Simulation summary

hexagonal intermetallic La3Mg3Pt2Cu (P-62m) by DFT-r2SCAN → elastic shear modulus 26.1 GPa, tensile modulus 69.4 GPa, Poisson ratio 0.33, mass density 7.37 g/cc, modulus of hydrostatic compression 66.9 GPa, universal anisotropic index 0.27
tetragonal intermetallic CaPdAu6 (P4/mmm) by DFT-r2SCAN → elastic shear modulus 13.7 GPa, tensile modulus 39.7 GPa, Poisson ratio 0.44, mass density 15.2 g/cc, modulus of hydrostatic compression 119 GPa, universal anisotropic index 1.9